DFT results

the reaction Mo(C6H6)2* → Mo(cyclo[CCHCHCHCHCH])(C6H6)* + H* on Mo(321) precovered with 1.2 C6H6 per nm² (1.67 nm² cell) was studied in harmonic transition-state theory on optB88-vdW//rev-vdW-DF2 (remark: the same calculation in rev-vdW-DF2 missed its lab check on clean surfaces' barriers; an adsorbate's ring lies on the surface, and has nearly left its metal; DFT didn't follow the whole path; may be too fast, as any rise to the separated fragments isn't counted), where its 200 °C forward rate constant, log10(k/s⁻¹) equals 8.4, its 300 °C forward rate constant, log10(k/s⁻¹) equals 9.2 and its 400 °C forward rate constant, log10(k/s⁻¹) equals 9.7.
Within harmonic transition-state theory on RPBE//rev-vdW-DF2, the reaction Ir(hfac)(CO)2* + H* → Ir(CO)2* + Hhfac* on Ir(211) precovered with 5.5 H per nm² (1.82 nm² cell, Hhfac: hexafluoroacetylacetone (enol), hfac: hexafluoroacetylacetonate) (remark: may be too fast, as any rise to the separated fragments isn't counted) is found to have a 200 °C forward rate constant per site at unit coverages, log10(k/s⁻¹) of 5.4, a 300 °C forward rate constant per site at unit coverages, log10(k/s⁻¹) of 6.7 and a 400 °C forward rate constant per site at unit coverages, log10(k/s⁻¹) of 7.7.
the reaction AlH3(N(CH3)3)* → AlH3* + N(CH3)3* on Ru(0001) precovered with 9.8 O per nm² (1.02 nm² cell) was studied in harmonic transition-state theory on RPBE//rev-vdW-DF2 (remark: it may split as it lands; the barrier may be too high, as the path starts above the reactants' lowest state; may be too fast, as any rise to the separated fragments isn't counted), where its 200 °C forward rate constant, log10(k/s⁻¹) equals -3.7, its 300 °C forward rate constant, log10(k/s⁻¹) equals -0.7 and its 400 °C forward rate constant, log10(k/s⁻¹) equals 1.4.
Within harmonic transition-state theory on RPBE//rev-vdW-DF2, CHCCCHCHC* → CCHCHC* + CHC* on Rh(211) precovered with 5.6 O atoms/nm² (A = 1.07 nm²) (remark: the layer rearranges into a higher form than its reference, and a lower one may exist; the search may have missed a lower arrangement of the layer) is found to have a 200 °C forward rate constant, log10(k/s⁻¹) of 2.9, a 300 °C forward rate constant, log10(k/s⁻¹) of 4.7, a 400 °C forward rate constant, log10(k/s⁻¹) of 6.1 and a lg(k_rev/s⁻¹) at 300 °C, site-normalised, unit coverages of -0.3.
the reaction Al(acac)(CH3)* → Al(acac)* + CH3* on Al/Cu-terminated θ-CuAl2(101) (acac: acetylacetonate) was studied in harmonic transition-state theory on r2SCAN+rVV10//rev-vdW-DF2 (remark: the same calculation in rev-vdW-DF2 missed its lab check on barriers), where its 200 °C forward rate constant, log10(k/s⁻¹) equals 4.1, its 300 °C forward rate constant, log10(k/s⁻¹) equals 5.6, its 400 °C forward rate constant, log10(k/s⁻¹) equals 6.7 and its lg(k_rev/s⁻¹) at 300 °C, site-normalised, unit coverages equals 9.9.
Within harmonic transition-state theory on rev-vdW-DF2, the reaction Ti(N(CH3)2)2(Cp)* → Ti(N(CH3)2)(Cp)* + N(CH3)2* on Si/Ti-terminated C54-TiSi2(131) (axes a < b < c) (remark: this method missed its lab check on barriers; no saddle was found on the path) is found to have a 200 °C forward rate constant, log10(k/s⁻¹) of 13.0, a 300 °C forward rate constant, log10(k/s⁻¹) of 13.1, a 400 °C forward rate constant, log10(k/s⁻¹) of 13.1 and a lg(k_rev/s⁻¹) at 300 °C, site-normalised, unit coverages of 5.9.
the step SiHCl3* → SiCl3* + H* on Si-precovered CsCl-type RuSi(110) (Ru/Si termination, 14.4 Si nm⁻²) (A = 0.97 nm²) was studied in harmonic transition-state theory on rev-vdW-DF2 (remark: this method missed its lab check on clean surfaces' barriers), where its 200 °C forward rate constant, log10(k/s⁻¹) equals 4.4, its 300 °C forward rate constant, log10(k/s⁻¹) equals 5.7, its 400 °C forward rate constant, log10(k/s⁻¹) equals 6.6 and its log10 of the reaction probability per gas-surface collision at 300 °C equals -7.0.
Within harmonic transition-state theory on r2SCAN+rVV10//rev-vdW-DF2, the reaction SiH3N(CH3)2* → SiH2N(CH3)2* + H* on Si-terminated CoSi2(111) precovered with 1.8 PF3 per nm² (A = 1.12 nm²) (remark: the same calculation in rev-vdW-DF2 missed its lab check on clean surfaces' barriers; may be too fast, as any rise to the separated fragments isn't counted) is found to have a 200 °C forward rate constant, log10(k/s⁻¹) of 9.3, a 300 °C forward rate constant, log10(k/s⁻¹) of 9.9 and a 400 °C forward rate constant, log10(k/s⁻¹) of 10.3.
Within harmonic transition-state theory on optB88-vdW//rev-vdW-DF2, the reaction NbF5* → NbF4* + F* on Si-terminated NbSi2(10-12) precovered with 7.8 Cl per nm² (1.53 nm² cell) (remark: the same calculation in rev-vdW-DF2 missed its lab check on clean surfaces' barriers; the surface itself rearranges; the layer rearranges into a lower form than its reference; the layer has a lower arrangement that the search missed; counts from the reactant's rearranged layer; may be too fast, as any rise to the separated fragments isn't counted) is found to have a 200 °C forward rate constant, log10(k/s⁻¹) of 5.3, a 300 °C forward rate constant, log10(k/s⁻¹) of 6.4 and a 400 °C forward rate constant, log10(k/s⁻¹) of 7.1.
the reaction CH3NCH2* → CH3NCH* + H* on Al-terminated NiAl(100) was studied in harmonic transition-state theory on RPBE//rev-vdW-DF2, where its 200 °C forward rate constant, log10(k/s⁻¹) equals 8.7, its 300 °C forward rate constant, log10(k/s⁻¹) equals 9.6, its 400 °C forward rate constant, log10(k/s⁻¹) equals 10.3, its lg(k_rev/s⁻¹) at 300 °C, site-normalised, unit coverages equals 6.3 and its log10 of the reaction probability per gas-surface collision at 300 °C equals 0.0.
Within harmonic transition-state theory on rev-vdW-DF2, the reaction AlCpI2* → AlI2* + (Cp)* on Al-terminated Ni2Al3(10-11) (remark: this method missed its lab check on barriers; an adsorbate's ring lies on the surface, and has nearly left its metal) is found to have a 200 °C forward rate constant, log10(k/s⁻¹) of 7.3, a 300 °C forward rate constant, log10(k/s⁻¹) of 8.3 and a 400 °C forward rate constant, log10(k/s⁻¹) of 9.0.
the reaction Ru(acac)3* → Ru(CH3C(O)CC(CH3)O)(acac)2* + H* on Al-terminated RuAl(100) precovered with 22.3 Ru per nm² (1.61 nm² cell, acac: acetylacetonate) was studied in harmonic transition-state theory on rev-vdW-DF2 (remark: this method missed its lab check on clean surfaces' barriers; the search may have missed a lower arrangement of the layer; may be too fast, as any rise to the separated fragments isn't counted), where its 200 °C forward rate constant, log10(k/s⁻¹) equals 4.1, its 300 °C forward rate constant, log10(k/s⁻¹) equals 5.7, its 400 °C forward rate constant, log10(k/s⁻¹) equals 6.9 and its log10 of the reaction probability per gas-surface collision at 300 °C equals 0.0.